First-principles data

formula & space group & functional & remark & energy of mixing from Nb2V3Al and Nb2Ta3Al in the R-3m structure [meV/atom] \\
\hline
AlV$_{2}$TaNb$_{2}$ & C2/m & WC & doubtful: it includes the strain energy of another functional's geometry & -2.948 \\